Simulation summary

| Crystal | Case | Method | Remark | Barrier to pass through the sheet from its physisorption well on the upper side [eV] |
|---|---|---|---|---|
| one NH3 molecule on free-standing monolayer h-BN with a ten-atom hole (two fused rings) whose 8 rim atoms each carry one H | the relaxed defect's two sides differ, and one is called the upper | r²SCAN+rVV10 | r2SCAN+rVV10 missed its lab check on the few such cases measured; a lower path may be missing | 0.272 |